crystal; space group; case; functional; remark; result
BiSc4As2; P2_1/m; neutral Bi vacancy, 28-atom cell; r2SCAN; -; "average outward displacement of the defect's nearest neighbors -0.038 Å; greatest distance moved by any host atom 0.291 Å"
Bi2Pt2HfMg(110) slab; I-42d; 9.1 Å film; r2SCAN; doubtful: it includes the strain energy of another functional's geometry; surface formation energy 1.1 J m⁻²
ZnAg2SiO4; Pc; Zn-site Cd, 1 in 4; HSE06; -; substitutional energy 1.1 eV
K3BAs2; C2/c; As-site S, 1 in 8; PBEsol; -; substitutional energy -0.5 eV
ZrIn2I6; R-3; two-dimensional (2D) nanosheet, 3 layers; rVV10; -; ionization potential (IP) 5.7 eV
Ni3Pt(11-20) slab; R-3m; 3.9 Å film; r2SCAN; -; total magnetic moment per atom 0.8 μB per atom
Co2Fe; R3m; neutral Co vacancy (6-fold site), 24-atom cell; r2SCAN; -; "density of states within about 0.4 eV of the Fermi energy 0.738 states/eV per atom; degree of spin polarisation around E_F -65.97 %; total magnetization of the cell 49.45 μB; highest spin moment of any atom 3.064 μB"
Zn3Au2Y3; Cmcm; -; HSE06; -; calculated band gap 0.0 eV
Pt3Tm(111) slab; Pm-3m; 4.7 Å film; r2SCAN; -; total magnetic moment per atom 0.6 μB per atom
AgPt3Sc4; R-3m; Sc-site W (8-fold site), 1 in 16; r2SCAN+SOC; -; density of states within about 0.4 eV of the Fermi energy 0.636 states/eV per atom
Y2TeS; P6_3/mmc; neutral Te self-interstitial, 32-atom cell, from the pure elements; HSE06; doubtful: it includes the strain energy of another functional's geometry; formation energy 3.4 eV
Al7Ag2LaCa2; R-3m; -; r2SCAN; -; volume 20 Å³/atom
Sr2PdAl; R3m; -; PBEsol; -; volume 33 Å³/atom
Cd5MgS2Te4; P3m1; -; HSE06; -; "calculated largest spacing between adjacent energy levels near the Fermi level 1.072 eV; calculated HOMO-LUMO gap 1.072 eV"
AlGaIn2P4; Amm2; neutral Ga self-interstitial, 32-atom cell, from the pure elements; PET-OMat-S (machine-learned potential); -; formation energy 2.5 eV
NiCaGe(100) slab; P4/nmm; 6.2 Å film; r2SCAN; -; "average nearest-neighbour interatomic distance 2.523 Å; film thickness (nucleus to nucleus) 4.561 Å; minimum interatomic distance 2.310 Å"
BeZnTe2; Pmc21; (010) surface, 21.4 Å film; r2SCAN; -; electron affinity 3.1 eV
Hg2NaKBr6(11-20) slab; R-3; 10.7 Å film; r2SCAN; doubtful: the cells may differ in a second way, such as a distortion that only some of them made, so their differences needn't come from the stated change; surface formation energy 0.1 J m⁻²
AlLaLi2O4; I-42m; Li-site Cd, 1 in 8; WC; doubtful: it includes the strain energy of another functional's geometry; substitutional energy 4.6 eV
dhcp aluminum; -; neutral single vacancy (site 1 of 2), 36-atom cell; r2SCAN; -; density of states within about 0.4 eV of the Fermi energy 0.355 states/eV per atom
Al4PtIr3; P4/mmm; -; PET-MAD-S 1.6 (machine-learned potential); without LO-TO splitting; ω_max(Γ) 421 cm^-1
FeCoNi3; R3m; -; r2SCAN; -; "stiffness matrix element C13 108.3 GPa; stiffness matrix element C33 406.3 GPa; stiffness matrix element C44 68.22 GPa; highest spin moment of any atom 2.891 μB; ν_VRH 0.312; aggregate compressional wave velocity V_P 6.064 km s⁻¹"
CuAgYLa; -; (110) thin film, about 8 Å thick; r2SCAN; -; WF 3.0 eV
niobium dioxide(001) slab; P2_1/c; 10.1 Å film; vdW-DF-cx; -; calculated direct gap E_g,dir 0.555 eV
LiNbO3-type zinc metagermanate; R3c; Ge-site Se, 1 in 8; r2SCAN+D3(BJ); -; substitutional energy 4.9 eV
Cd2MgSe3(10-10) slab; P-3m1; 10.3 Å film; r2SCAN; -; electron affinity 4.4 eV
half-Heusler RhHfAs; F-43m; Hf-site Y, 1 in 8; rMGGAC; -; "calculated largest spacing between adjacent energy levels near the Fermi level 1.088 eV; calculated HOMO-LUMO gap 0.000 eV"
PtIrGe2(010) slab; P2_1/m; 3.7 Å film; r2SCAN+SOC; -; WF 4.9 eV
Cu3Au-type Pt3V; -; vanadium-site Mn, 1 in 8; r2SCAN; -; "density of states within about 0.4 eV of the Fermi energy 0.855 states/eV per atom; degree of spin polarisation around E_F 50.65 %; total magnetization of the cell 13.99 μB; highest spin moment of any atom 4.246 μB"
AlVNb6; Pm-3; vanadium-site Hf, 1 in 4; r2SCAN; -; density of states within about 0.4 eV of the Fermi energy 1.004 states/eV per atom
Ag4GeSb3Te8; R-3m; neutral Ag vacancy (site 1 of 2), 32-atom cell; HISS; -; density of states within about 0.4 eV of the Fermi energy 0.257 states/eV per atom
Ga9In2Mg; P4/mmm; In-site Pb, 1 in 8; PBEsol; doubtful; substitutional energy 0.2 eV